low-cristobalite SiO2(101) (single-silanol coverage: 4.9 nm⁻²), band of the Mo-Cl stretch of Cl bonded to Mo (one mode per cell) at the reacting site after the step O-MoCl4* + AlMe3 → O-MoMeCl3* + AlMe2Cl (earlier: MoCl5 binds at O-H and loses Cl as HCl), cell area 1.6 nm² | rev-vdW-DF2 (remark: the product may have lower forms) | ⟨d⟩ of the stretching bonds: 2.272 Å
amorphous HfO2 with 6.7 OH per nm², band of the antisymmetric Mo-O stretch of O bonded to Hf and Mo (one mode per cell) at the reacting site after the step O-H* + MoO2Cl2 → O-MoO2Cl* + HCl, 1.2 nm² cell | PBEsol (remark: one small patch, and a learned potential made the glass; the product may have lower forms) | ⟨d⟩ of the stretching bonds: 1.789 Å
uncovered (110) face of molybdenum, band of the Mo-B stretch of B bonded to two Cl and three Mo (mixed with the B-Cl stretch of Cl bonded to B and two Mo; one mode per cell) at the reacting site after the step BCl3 → BCl2* + Cl*, cell area 1.1 nm² | rev-vdW-DF2 (remark: the product may have lower forms) | ⟨d⟩ of the stretching bonds: 2.407 Å
amorphous InGaZnO4 with 6.9 OH/nm², band of the antisymmetric Zn-O stretch of O bonded to Al and two Zn (mixed with the skeletal bend at Al bonded to two Cl and two O; one mode per cell) at the reacting site before the step O-H* + O-AlCl2* → (O)2AlCl* + HCl (earlier: AlCl3 monomer binds at O-H and loses Cl as HCl), cell area 1.2 nm² | r2SCAN+rVV10 (remark: one small patch, and a learned potential made the glass; other bonds also changed, which the equation doesn't show) | ⟨d⟩ of the stretching bonds: 1.944 Å | Cartesian force constant of the bonded pair projected onto the bond axis: 7.3 eV/Å² | contribution of the assigned motion to the band: 47 %
dimerized Si(100) slab (2×1 reconstruction, one terminal H per dimer atom), band of the symmetric N-C stretch of CH3 bonded to N (2 modes per cell) at the reacting site after the step Si-H* + HfCp(NMe2)3 → Si-Hf(C5H5)(NMe2)2* + HNMe2, cell area 1.2 nm² | r2SCAN+rVV10 (remark: the product may have lower forms) | ⟨d⟩ of the stretching bonds: 1.452 Å | Cartesian force constant of the bonded pair projected onto the bond axis: 19.6 eV/Å² | contribution of the assigned motion to the band: 78 %
uncovered (111) face of rhodium, band of the symmetric Rh-Ti stretch of Ti bonded to two Cl and four Rh (mixed with the symmetric Ti-Cl stretch of Cl bonded to Rh and Ti; one mode per cell) at the reacting site after the step TiCl3* → TiCl2* + Cl* (earlier: TiCl4 dissociates at its bond to Cl), cell area 1.0 nm² | r2SCAN+rVV10 (remark: the product may have lower forms) | ⟨d⟩ of the stretching bonds: 2.339 Å | Cartesian force constant of the bonded pair projected onto the bond axis: 5.7 eV/Å² | contribution of the assigned motion to the band: 45 %
β-Si3N4(0001) surface terminated with 6.0 NH2 and 6.0 NH per nm², band of the symmetric N-H stretch of NH2 bonded to Hf and Si (one mode per cell) at the reacting site after the step N-Hf(NH2)(NMe2)2* + NH3 → N-Hf(NH2)2(NMe2)* + HNMe2 (earlier: Hf(NMe2)4 binds at N-H and loses NMe2 as HNMe2, then NH3 replaces the grafted group's NMe2 with NH2, releasing HNMe2), cell area 1.5 nm² | PBEsol (remark: another conformer than in r2SCAN+rVV10; the product may have lower forms) | ⟨d⟩ of the stretching bonds: 1.027 Å
OH/4H-SiC(0001) (1 ML, Si on-top sites), band of the antisymmetric Mo-O stretch of O bonded to Mo (mixed with the Si-O stretch of O bonded to Mo and Si; one mode per cell) at the reacting site after the step O-H* + MoO2Cl2 → O-MoO2Cl* + HCl, cell area 1.0 nm² | PBEsol (remark: an idealized termination; the product may have lower forms) | ⟨d⟩ of the stretching bonds: 1.687 Å
pristine Ge(001)(2×1), band of the Si-H stretch of SiH2 bonded to C and Ge (2 modes per cell) at the reacting site after the step SiH3CH3(g) → SiH2CH3* + H* (at the two atoms of one dimer (bare Ge and bare Ge)), cell area 2.6 nm² | r2SCAN+rVV10 (remark: the product may have lower forms) | ⟨d⟩ of the stretching bonds: 1.488 Å | Cartesian force constant of the bonded pair projected onto the bond axis: 16.3 eV/Å²
AlN(10-10) with 1 ML NH2 atop surface Al and 1 ML H atop surface N (one per site), band of the symmetric N-H stretch of NH2 bonded to Al and Hf (one mode per cell) at the reacting site before the step N-H* + N-Hf(NH2)3* → (N)2Hf(NH2)2* + NH3 (earlier: HfCl4 binds at N-H and loses Cl as HCl, then NH3 replaces the grafted group's Cl with NH2, releasing HCl (three times)), cell area 0.9 nm² | rev-vdW-DF2 | ⟨d⟩ of the stretching bonds: 1.029 Å
bare Ru(0001), band of the symmetric C-H stretch of CH2 bonded to O and Ru (one mode per cell) at the reacting site after the step OMe* → H2C=O* + H* (earlier: OMe is adsorbed alone), 1.0 nm² cell | r2SCAN+rVV10 (remark: the product may have lower forms) | ⟨d⟩ of the stretching bonds: 1.097 Å | Cartesian force constant of the bonded pair projected onto the bond axis: 28.8 eV/Å²
uncovered (110) face of tungsten, band of the symmetric W-O stretch of O bonded to C and two W (one mode per cell) at the reacting site after the step Ru(dmbd)(CO)3 → Ru(dmbd)(CO)2* + CO* (dmbd = 2,3-dimethylbutadiene), cell area 1.1 nm² | r2SCAN+rVV10 (remark: the product may have lower forms) | ⟨d⟩ of the stretching bonds: 2.166 Å | Cartesian force constant of the bonded pair projected onto the bond axis: 7.4 eV/Å² | contribution of the assigned motion to the band: 47 %
(0001)-oriented α-Al2O3 with a hydroxylated surface (15.3 bridging OH sites/nm²), band of the O-H stretch of hydrogen-bonded OH bonded to two Al (the lower in wavenumber of 2 such; one mode per cell) at the reacting site after the step O-H* + (O)2MoF4* → (O)3MoF3* + HF (earlier: MoF6 binds at O-H and loses F as HF, then the grafted group loses F as HF to another O-H), cell area 1.4 nm² | r2SCAN+rVV10 (remark: the product may have lower forms) | ⟨d⟩ of the stretching bonds: 0.972 Å | Cartesian force constant of the bonded pair projected onto the bond axis: 43.6 eV/Å² | H···F hydrogen bond distance: 1.72 Å
otherwise clean Si0.75Ge0.25(001)-2×1, band of the Si-H stretch of SiH bonded to three Si (one mode per cell) at the reacting site before the step H* + H* → H2(g) (at the two atoms of one dimer (Si-H and Si-H)), cell area 2.4 nm² | PBEsol | ⟨d⟩ of the stretching bonds: 1.505 Å
MgO(111) covered with bridging OH at 13.1 per square nanometre, band of the C-H stretch of CH3 bonded to N (mixed with the antisymmetric C-H stretch of CH3 bonded to N; the 2nd highest in wavenumber of 3 such; 5 modes per cell) at the reacting site after the step O-H* + Hf(NMe2)4 → O-Hf(NMe2)3* + HNMe2, cell area 0.9 nm² | rev-vdW-DF2 (remark: the product may have lower forms) | ⟨d⟩ of the stretching bonds: 1.113 Å